First-principles data

wurtzite gallium nitride, As–Fe defect pair (As_N–Fe_Ga), charge 0, spin 5/2, about C3v symmetry, nucleus: Fe with 3 N at 1.95 Å and 1 As at 2.30 Å, part of the defect and with the most spin by HSE06 (remark: transition-metal guests' couplings missed their lab check; the orbital term is left out, and may be large) -> ⁵⁷Fe Fermi contact coupling -13.1 MHz, ⁵⁷Fe dipolar hyperfine parameter A_dip (A∥ = A_iso + 2A_dip) -0.59 MHz